Computed values

| crystal | case | theory | remark | result |
|---|---|---|---|---|
| monoclinic HfO2(-111) hydroxylated to 2.3 bridged and 2.3 terminal OH groups/nm² | C atom (in C9H17HfN2O3; bonded to H, 2 C and Hf; C-C 1.38 to 1.42 Å, C-Hf 2.52 Å) of the adsorbed product of the step O-Hf(C5H5)(NMe2)2* + O3 → O-Hf(NMe2)2(C5H5O3)* (earlier: HfCp(NMe2)3 binds at O-H and loses NMe2 as HNMe2), adsorbed at a surface density of 0.76 × 10¹⁴ per cm² | PBEsol ΔSCF on r2SCAN+rVV10 geometries | not checked against measurements; the product may have lower forms | C 1s CLS (zero at C attached to H, 2 C and Hf in gas-phase Hf(C5H5)(NMe2)3) 0.03 eV |
| HfO2 on In3GaZn2O8 (both amorphous) | O atom (bonded to 2 Zn at 1.95 to 2.04 Å and 2 In at 2.11 to 2.18 Å; 3.5 Å into the amorphous In3GaZn2O8 from the interface) in a stack | PBEsol ΔSCF on HSE06 geometries | atoms' shifts narrowly missed their lab check; one small model of the interface | ΔBE(O 1s) vs. the amorphous In3GaZn2O8 interior mean 0.10 eV; O 1s BE shift due to initial-state effects, relative to the average BE inside the a-In3GaZn2O8 layer 0.27 eV; core-hole screening contribution to the O 1s shift with respect to the average line in the interior of the amorphous In3GaZn2O8 -0.17 eV |
| bare (0001) face of alpha-phase Al2O3 | reaction Al* + 3 HCl(g) + CO(g) → Al vacancy holding 3 H + AlCl3(CO)(g) at a top Al atom (originally bonded to 3 O), surface unit cell of 1.37 nm² | ωB97M-V//r2SCAN+rVV10 | not checked against measurements | overall ΔE per removed atom -1.71 eV |
| H2SO4 attack on a Zr(OH)3-OZr(OH)3 cluster representing ZrO2 with Zr–O bond rupture in aqueous medium | with 3 extra explicit solvent waters and 1 molar etchant (already assembled), an alternative to the lowest-lying pathway found, new ligand first attaches to the metal center | ωB97M-V/C-PCM//B3LYP-D4 | this method missed its lab check; the metal has fewer neighbors than in many solids, so may react far more easily than its film; the metal may hold too few waters; ωB97M-V's barriers on metals are below measured ones; forms with a further bridge, which can be much lower, were left out | Gibbs free energy barrier at 25 °C (largest rise from the reactants or any preceding minimum) 77.3 kJ mol⁻¹ |
| Ge•(Si₂Ge) dangling bond near the relaxed Si0.75Ge0.25(001)/SiO2 boundary | Si0.75Ge0.25 side of interface 1, d = 1.4 Å | hybrid DFT (HSE06) | one site in one model | net spin moment, q = +1 0.00 μ_B; shortest bond length of the Ge atom, to Si, charge state +1 2.339 Å; IAO partial charge on Ge (charge state +1) 0.22 e |
| fluorite-structured NiSi2(111)-Si surface with 1 F adatom/cell | (Ni) subsurface layer 0.78 Å below the top layer as cut, in-plane cell area 151 Å² | DFT (r2SCAN) | not checked against measurements | share of surface-reflected electrons that conserve k∥ 0.94; interband reflection probability of electrons 0.25 |
| CF3CHFCF2 + F⁻ channel of DEA to gaseous CF3CHFCF3 | parent molecule: 1,1,1,2,3,3,3-heptafluoropropane | ωB97M-V//ωB97X-D3(BJ) | not checked against measurements | thermodynamic threshold (T = 0 K) 1.99 eV |
| hydrogen-covered silicon (001)-2×1 surface with a single subsurface germanium atom immediately under the reacting site | reaction SiH2(g) + H* → SiH3* (insertion in a surface bond) at a surface Si atom, surface cell area 2.36 nm² | ωB97M-V//r2SCAN+rVV10 with a CCSD(T) cluster correction | not checked against measurements; a structure isn't fully relaxed | reaction energy ΔE, separated reactants → product -2.74 eV |